Formula; Space group; Functional; Bulk modulus B [GPa]
KCo3Ru4O12; Im-3; DFT (r2SCAN); 233
hexagonal Fe1 Ga1 Pt1; P6₃/mmc; DFT (r2SCAN); 175